First-principles data

At the G₀W₀@HSE06 (with r²SCAN's spin-orbit coupling added) level, Hg3BeSe4 (space group I-42m) (start: HSE06) shows a min. E_g^dir (G0W0+SOC, HSE06 start) of 0.96 eV and an excess of the smallest direct quasiparticle bandgap over the fundamental one in one-shot GW from HSE06, with spin–orbit interaction of 0.00 eV.